Computed values

According to DFT (PBEsol), Fe2Co3Pt3 (P4mm) (-0.5% uniaxial strain along [100]) has a density of electronic states g(E) within roughly 0.2 eV on either side of the Fermi level of 0.827 states/eV per atom, a near-EF spin polarization of -35.45 %, a largest atomic spin magnetic moment of 2.898 μB, an E_strain of 0.171 meV per atom and an axial stress under uniaxial loading (tensile positive) of -0.923 GPa.
According to DFT-LDA, ordered Mg0.8Zn0.2O (I4/mmm, tetragonal) has a formation enthalpy of -2.60 eV per atom.
At the DFT (PBE) level, WZrCuO6 (P42nm, tetragonal) (+2% (110) biaxial strain) (remark: doubtful) shows a net magnetic moment μ of 0.11 Bohr magnetons per atom.
According to SevenNet-l3i5 (machine-learned potential), Zn2EuNa (P4/mmm, tetragonal) (remark: not the ground state) has a Hill shear modulus of 10.22 GPa, a Hill-averaged Young's modulus of 26.09 GPa, an elastic constant C11 of 27.62 GPa, an elastic constant C12 of 16.29 GPa, an elastic constant C13 of 14.93 GPa and an elastic constant C33 of 28.00 GPa.
At the GFN1-xTB (tight binding) level, a two-dimensional (2D) nanosheet of MoNbS3Se (uniaxial ε = -1.5% along the shortest lattice translation) shows a density of electronic states g(E) within roughly 0.2 eV on either side of the Fermi level of 0.802 states/eV per atom, an E_strain of 1.305 meV per atom and an in-plane uniaxial stress (+ tensile, − compressive) of -1.028 N/m.
According to DFT (PBE), PbGeO4 (Cmmm, orthorhombic) has a formation enthalpy of -1.05 eV per atom.
According to HSE06@PBE, Li8HfO6 (R-3) (+1% uniaxial strain along [0001]) has a calculated minimum vertical band gap of 7.163 eV.
According to DFT (PBE), AgCoCu2 (Pmmm, orthorhombic) (remark: doubtful) has a net magnetic moment μ of 0.39 Bohr magnetons per atom.